Simulation summary

ZnAs2Cl2 [R-3m]; r2SCAN+D4; ΔE_f: -0.83 eV/atom
Ge4Mo3N9 [P-6m2, no. 187]; r2SCAN; ΔE_f: -0.35 eV/atom
CaHgTi2O6 [Ama2, no. 40]; r2SCANh; ΔE_f: -2.80 eV/atom
Rb3K3BaHfNb6O21 [R3, no. 146]; r2SCAN; ΔE_f: -2.87 eV/atom
GeSiAs2 [P63mc]; r2SCAN+rVV10; ΔE_f: -0.06 eV/atom
δ-MoN [P63mc]; r2SCAN; ΔE_f: -0.52 eV/atom; vs observed: MoN (phase not stated): formation enthalpy = -17 kcal/mol
Hf7GaO [P3m1]; r2SCAN; ΔE_f: -0.69 eV/atom
Y2Zr2O7 (yttrium zirconate) [P-1, no. 2]; r2SCAN; ΔE_f: -3.78 eV/atom; vs observed: Y2Zr2O7 (Fm-3m): formation enthalpy = -985.18 kcal/mol (298 K)
CaAlO(BO3) [P63]; r2SCAN; ΔE_f: -3.04 eV/atom
MgPtH [P-6m2, no. 187]; r2SCAN+rVV10; ΔE_f: -0.31 eV/atom
GaAl3Sb4 [I-42m, no. 121]; r2SCAN+rVV10; ΔE_f: -0.22 eV/atom
Chevrel-phase LaMo6Se8; r2SCAN; ΔE_f: -0.89 eV/atom
Th2Te3 [Pnma, no. 62]; r2SCAN+rVV10; ΔE_f: -1.41 eV/atom
SnSi2N2 [Cmc21, no. 36]; r2SCAN; ΔE_f: -0.72 eV/atom
ZnPt3O4 [P2/m, no. 10]; r2SCAN; ΔE_f: -0.73 eV/atom
WCoPt [Imm2, no. 44]; PBEsol; ΔE_f: -0.18 eV/atom
MgIn2SnO6 [R3, no. 146]; HSEsol; ΔE_f: -1.95 eV/atom
TiNbVB6 [P-6m2, no. 187]; r2SCAN; ΔE_f: -0.88 eV/atom
BiIn7Sb2Te6 [C2, no. 5]; HSE06; ΔE_f: -0.34 eV/atom
La2Rh3CuGe4 [P-4m2, no. 115]; r2SCAN; ΔE_f: -0.84 eV/atom
Cu2TiTe3 [Imm2, no. 44]; r2SCAN+rVV10; ΔE_f: -0.40 eV/atom
BiSbAs2 [Pmc21, no. 26]; r2SCAN+rVV10; ΔE_f: 0.00 eV/atom
Ge3Te2S6 [Cccm, no. 66]; r2SCAN+rVV10; ΔE_f: -0.25 eV/atom
Cs2HgZn2SiTe6 [C2/c]; r2SCAN+rVV10; ΔE_f: -0.63 eV/atom